Q: What does DFT-PBEsol give for the scandium gallium silicide Sc5Ga2Si in Fmmm?
A: The mean density of states in a window of roughly ±0.4 eV centred on EF is 1.132 states/eV per atom.

Task: estimate the DFT (LDA) result for a selenium dopant on a bromine site (Se_Br) (site 1 of 2) in Sc4BBr3Cl2 in P-1 (substituted fraction x = 1/9).
Answer: mean density of states in a window of roughly ±0.4 eV centred on EF 0.400 states/eV per atom

Task: estimate the HISS result for Ga6Al2N5P3 in Cm.
Answer: mean density of states in a window of roughly ±0.4 eV centred on EF 0.006 states/eV per atom

Q: What does r²SCAN-L give for Mg2PdNi intermetallic in P4/mmm?
A: The mean density of states in a window of roughly ±0.4 eV centred on EF is 0.385 states/eV per atom.

Task: estimate the r²SCAN+D3(BJ)-ATM result for Mo6C2AsP in Amm2.
Answer: mean density of states in a window of roughly ±0.4 eV centred on EF 0.668 states/eV per atom

Q: What does DFT-HSE06 give for the hafnium titanium niobium nitride HfTi5NbN7 in Imm2?
A: The mean density of states in a window of roughly ±0.4 eV centred on EF is 0.323 states/eV per atom.

Task: estimate the DFT-HSE06 result for the iridium boride IrB3 in P6_3/mmc.
Answer: mean density of states in a window of roughly ±0.4 eV centred on EF 0.311 states/eV per atom

Q: What does DFT-HSE06 give for Sb substituting for As (next to 6 Ti) in TiNbCAs in P-6m2 (1 in 8)?
A: The mean density of states in a window of roughly ±0.4 eV centred on EF is 0.270 states/eV per atom.

Q: What does DFT-PBEsol give for a zirconium dopant on a titanium site (Zr_Ti) (3-fold site) in Ti8SiC3 in R-3m (substituted fraction x = 1/16)?
A: The mean density of states in a window of roughly ±0.4 eV centred on EF is 0.685 states/eV per atom.

Task: estimate the DFT-r2SCAN result for a neutral missing ruthenium atom (V_Ru) in NbRuFePt intermetallic in Pmmm (32-atom simulation cell).
Answer: mean density of states in a window of roughly ±0.4 eV centred on EF 0.579 states/eV per atom, spin polarization P close to the Fermi level -48.50 %, total spin magnetic moment of the cell 20.21 μB and max. atomic spin moment ms 2.933 μB

Task: estimate the DFT-r2SCAN result for W2Ir3Co3 intermetallic in P-6m2.
Answer: mean density of states in a window of roughly ±0.4 eV centred on EF 0.542 states/eV per atom, spin polarization P close to the Fermi level -5.83 % and max. atomic spin moment ms 1.308 μB

Task: estimate the optB86b-vdW result for the magnesium rhodium silicide Mg2RhSi in P6_3/mmc (remark: doubtful).
Answer: mean density of states in a window of roughly ±0.4 eV centred on EF 0.223 states/eV per atom

Task: estimate the DFT-r2SCAN result for a silver dopant on a nickel site (Ag_Ni) in B2 nickel monoaluminide in Pm-3m (substituted fraction x = 1/16).
Answer: mean density of states in a window of roughly ±0.4 eV centred on EF 0.412 states/eV per atom

Task: estimate the optB88-vdW result for a neutral vanadium self-interstitial in vanadium tungsten molybdenum sulfide V2WMoS8 in P3m1 (36-atom simulation cell).
Answer: mean density of states in a window of roughly ±0.4 eV centred on EF 0.431 states/eV per atom, spin polarization P close to the Fermi level -7.20 %, total spin magnetic moment of the cell 4.255 μB and max. atomic spin moment ms 1.766 μB

Task: estimate the BEEF-vdW result for Sc6As2Te3Se in P-1.
Answer: mean density of states in a window of roughly ±0.4 eV centred on EF 0.549 states/eV per atom

Task: estimate the DFT-PBEsol result for Ti6CuGa2 intermetallic in P-62m.
Answer: mean density of states in a window of roughly ±0.4 eV centred on EF 1.148 states/eV per atom

Task: estimate the r²SCAN-L result for a mercury dopant on a zinc site (Hg_Zn) (next to 8 Zn) in YScZn6 intermetallic in P4/mmm (substituted fraction x = 1/24).
Answer: mean density of states in a window of roughly ±0.4 eV centred on EF 0.302 states/eV per atom

Task: estimate the r²SCAN+rVV10 result for an oxygen dopant on a nitrogen site (O_N) (next to 4 Cr, 1 Mo and 1 Ta) in tantalum molybdenum chromium nitride TaMo2CrN2 in P4mm (substituted fraction x = 1/8).
Answer: mean density of states in a window of roughly ±0.4 eV centred on EF 0.382 states/eV per atom, spin polarization P close to the Fermi level 27.65 %, total spin magnetic moment of the cell 8.488 μB and max. atomic spin moment ms 2.505 μB

Q: What does r²SCAN+SOC give for a silicon dopant on a germanium site (Si_Ge) (site 1 of 2) in scandium uranium cobalt germanide Sc3UCo6Ge2 in P3m1 (with 16.7% silicon)?
A: The mean density of states in a window of roughly ±0.4 eV centred on EF is 0.980 states/eV per atom.

Task: estimate the rVV10 result for a sodium dopant on a hafnium site (Na_Hf) in 1T-hafnium ditelluride (substituted fraction x = 1/9).
Answer: mean density of states in a window of roughly ±0.4 eV centred on EF 0.357 states/eV per atom

Q: What does DFT-PBEsol give for Ag substituting for Cu in ScPd2Cu in P4/mmm (1 in 8)?
A: The mean density of states in a window of roughly ±0.4 eV centred on EF is 0.408 states/eV per atom.

Task: estimate the r²SCAN+SOC result for a tungsten dopant on a titanium site (W_Ti) in TiNb6Ga intermetallic in Amm2 (substituted fraction x = 1/4).
Answer: mean density of states in a window of roughly ±0.4 eV centred on EF 0.972 states/eV per atom

Q: What does r²SCAN+SOC give for SrPd2Ga5 intermetallic in Immm?
A: The mean density of states in a window of roughly ±0.4 eV centred on EF is 0.296 states/eV per atom.

Q: What does r²SCAN+rVV10 give for an iron substitutional (Fe_Ni) in hcp nickel in P6_3/mmc (substituted fraction x = 1/36)?
A: The mean density of states in a window of roughly ±0.4 eV centred on EF is 1.328 states/eV per atom, the spin polarization P close to the Fermi level is -77.11 %, the total spin magnetic moment of the cell is 26.43 μB and the max. atomic spin moment ms is 3.112 μB.

Q: What does r²SCAN+SOC give for an arsenic dopant on a silicon site (As_Si) (6-fold site) in hafnium nickel silicide Hf2Ni12Si7 in P-3 (substituted fraction x = 1/14) (remark: doubtful: the average over energy may be far from the value at the Fermi level itself, and can even change the other way)?
A: The mean density of states in a window of roughly ±0.4 eV centred on EF is 0.492 states/eV per atom.

Q: What does rVV10 give for AsP3 in R3m?
A: The mean density of states in a window of roughly ±0.4 eV centred on EF is 0.185 states/eV per atom.

Q: What does DFT-r2SCAN give for MgNi3 intermetallic in P-4m2?
A: The mean density of states in a window of roughly ±0.4 eV centred on EF is 1.088 states/eV per atom.

Task: estimate the DFT (LDA) result for Y6Ge2SbSe3 in P-1.
Answer: mean density of states in a window of roughly ±0.4 eV centred on EF 0.230 states/eV per atom

Task: estimate the rVV10 result for the tantalum molybdenum rhenium selenide TaMo2ReSe8 in Pmm2.
Answer: mean density of states in a window of roughly ±0.4 eV centred on EF 0.469 states/eV per atom, spin polarization P close to the Fermi level 2.35 % and max. atomic spin moment ms 0.138 μB

Q: What does DFT-PBEsol give for V4Ru4Ir5 intermetallic in I4/m?
A: The mean density of states in a window of roughly ±0.4 eV centred on EF is 0.919 states/eV per atom.

Task: estimate the optB88-vdW result for a hafnium dopant on a zirconium site (Hf_Zr) (site 1 of 2) in zirconium tungsten carbide Zr3W3C5 in Cm (with 16.7% hafnium).
Answer: mean density of states in a window of roughly ±0.4 eV centred on EF 0.374 states/eV per atom

Task: estimate the r²SCAN+SOC result for a neutral missing ruthenium atom (V_Ru) in Ru2RhAl3 intermetallic in P4/mmm (24-atom simulation cell).
Answer: mean density of states in a window of roughly ±0.4 eV centred on EF 0.475 states/eV per atom